Computed values

With Meep, on r2SCAN with the gap of HSE06, we obtain for Cu2SiTe3 [No. 9] a WGP extinction ratio at 248 nm of 39.0 dB and a transmission of the wire grid at 248 nm of 43 %.

Calculations on Co9Al7 [No. 221] with Meep, on r2SCAN yield a WGP extinction ratio at 248 nm of 40.6 dB and a transmission of the wire grid at 248 nm of 43 %.

Calculations on La6BiO12 [R-3] with Meep, on r2SCAN yield a WGP extinction ratio at 248 nm of 1.4 dB and a transmission of the wire grid at 248 nm of 95 %.

With Meep, on r2SCAN+D4 with the gap of HSE06, we obtain for Cd2Al2Te5 [No. 164] a WGP extinction ratio at 248 nm of 31.4 dB and a transmission of the wire grid at 248 nm of 46 %.

Calculations on W2MoB3 [Cmcm] (gap: HSE06, wavelength: 248, period: 100, width: 30, height: 150) with Meep, on r2SCAN yield a WGP extinction ratio at 248 nm of 40.5 dB and a transmission of the wire grid at 248 nm of 40 %.

With an index that was given by hand, we obtain for pyrochlore Bi2Ti2O7 (gap: HSE06, wavelength: 248, period: 100, width: 30, height: 150) (remark: with an index that was given by hand) a WGP extinction ratio at 248 nm of 59.7 dB, a transmission of the wire grid at 248 nm of 41 %, a thin-film refractive index (n) at λ = 248 nm of 2.77 and an extinction coefficient k of the film at 248 nm of 1.63.

With Meep, on r2SCAN with the gap of HSE06, we obtain for Hg2BeTe3 [No. 44] a WGP extinction ratio at 248 nm of 35.3 dB and a transmission of the wire grid at 248 nm of 44 %.

With Meep, on r2SCAN with the gap of HSE06, we obtain for Tl2Nb2O7 [No. 74] (gap: HSE06, wavelength: 248, period: 100, width: 30, height: 150) a WGP extinction ratio at 248 nm of 44.8 dB and a transmission of the wire grid at 248 nm of 37 %.

Calculations on RbInTe2 [No. 140] with Meep, on r2SCAN+rVV10 with the gap of HSE06 yield a WGP extinction ratio at 248 nm of 39.4 dB and a transmission of the wire grid at 248 nm of 42 %.

With Meep, on r2SCAN+rVV10 with the gap of HSE06, we obtain for V2O5 [No. 12] a WGP extinction ratio at 248 nm of 17.2 dB and a transmission of the wire grid at 248 nm of 54 %.

Calculations on NbW5B3 [No. 46] with Meep, on r2SCAN+rVV10 yield a WGP extinction ratio at 248 nm of 36.2 dB and a transmission of the wire grid at 248 nm of 45 %.

With Meep, on r2SCAN with the gap of HSE06, we obtain for Tl2Ti2O7 [No. 62] (remark: a lower bound) a WGP extinction ratio at 248 nm of 66.1 dB.

With Meep, on r2SCAN, we obtain for Bi3Os3O11 [Pn-3] (gap: HSE06, wavelength: 248, period: 100, width: 30, height: 150) a WGP extinction ratio at 248 nm of 29.1 dB and a transmission of the wire grid at 248 nm of 45 %.

With Meep, on r2SCAN+U with the gap of HSE06, we obtain for Sc3MoO6 [No. 148] a WGP extinction ratio at 248 nm of 3.8 dB and a transmission of the wire grid at 248 nm of 87 %.

With Meep, on r2SCAN with the gap of HSE06, we obtain for SrLa2Se2S2 [No. 24] (gap: HSE06, wavelength: 248, period: 100, width: 30, height: 140) a WGP extinction ratio at 248 nm of 58.6 dB and a transmission of the wire grid at 248 nm of 43 %.

Calculations on Ni3N [No. 167] (gap: HSE06, wavelength: 248, period: 100, width: 30, height: 150) with Meep, on PBEsol yield a WGP extinction ratio at 248 nm of 23.3 dB and a transmission of the wire grid at 248 nm of 46 %.

With Meep, on r2SCAN with the gap of HSE06, we obtain for HfTaNbON4 [No. 36] a WGP extinction ratio at 248 nm of 47.1 dB and a transmission of the wire grid at 248 nm of 39 %.

With Meep, on r2SCAN with the gap of G0W0 from r2SCAN, we obtain for LiZnTiVN4 [No. 7] (gap: G0W0, wavelength: 248, period: 100, width: 30, height: 150) a WGP extinction ratio at 248 nm of 47.9 dB and a transmission of the wire grid at 248 nm of 42 %.

With Meep, on PBEsol, we obtain for SrLa7Ni4Se8S8 [No. 8] (gap: HSE06, wavelength: 248, period: 100, width: 30, height: 150) a WGP extinction ratio at 248 nm of 38.4 dB and a transmission of the wire grid at 248 nm of 43 %.

With Meep, on r2SCAN with the gap of HSE06, we obtain for LaBi2Al5S12 [I41/acd] (gap: HSE06, wavelength: 248, period: 100, width: 30, height: 150) a WGP extinction ratio at 248 nm of 41.8 dB and a transmission of the wire grid at 248 nm of 42 %.

With Meep, on r2SCAN with the gap of HSE06, we obtain for GeO [R3] a WGP extinction ratio at 248 nm of 33.6 dB and a transmission of the wire grid at 248 nm of 45 %.

Calculations on ScTiAu4 [No. 123] with Meep, on r2SCAN yield a WGP extinction ratio at 248 nm of 33.4 dB and a transmission of the wire grid at 248 nm of 47 %.

With Meep, on r2SCAN+U, we obtain for CuPt3O6 [Cmmm] a WGP extinction ratio at 248 nm of 25.7 dB and a transmission of the wire grid at 248 nm of 45 %.

Calculations on La4Ni3O10 [No. 64] with Meep, on r2SCAN yield a WGP extinction ratio at 248 nm of 10.0 dB and a transmission of the wire grid at 248 nm of 70 %.

With Meep, on r2SCAN+D4 with the gap of HSE06, we obtain for Li4Cu2Te3 [No. 164] a WGP extinction ratio at 248 nm of 39.4 dB and a transmission of the wire grid at 248 nm of 40 %.

With Meep, on r2SCAN, we obtain for Bi5Al2O12 [No. 12] a WGP extinction ratio at 248 nm of 18.0 dB and a transmission of the wire grid at 248 nm of 56 %.

With Meep, on r2SCAN+rVV10 with the gap of HSE06, we obtain for AgBiOS [No. 129] a WGP extinction ratio at 248 nm of 44.8 dB and a transmission of the wire grid at 248 nm of 35 %.

Calculations on La6Ni6P16S [No. 217] with Meep, on r2SCAN yield a WGP extinction ratio at 248 nm of 36.6 dB and a transmission of the wire grid at 248 nm of 43 %.

Calculations on ThIr2CdBi2 [P-4m2] with Meep, on r2SCAN+rVV10 yield a WGP extinction ratio at 248 nm of 35.0 dB and a transmission of the wire grid at 248 nm of 45 %.

Calculations on LiBa3GaP2H2S [No. 25] with Meep, on r2SCAN with the gap of HSE06 yield a WGP extinction ratio at 248 nm of 40.7 dB and a transmission of the wire grid at 248 nm of 43 %.

Calculations on CaLaAgSe2S [No. 62] with Meep, on r2SCAN with the gap of HSE06 yield a WGP extinction ratio at 248 nm of 49.1 dB and a transmission of the wire grid at 248 nm of 42 %.

Calculations on Bi2O3 [P-421c] with Meep, on r2SCAN with the gap of HSE06 yield a WGP extinction ratio at 248 nm of 33.8 dB and a transmission of the wire grid at 248 nm of 39 %.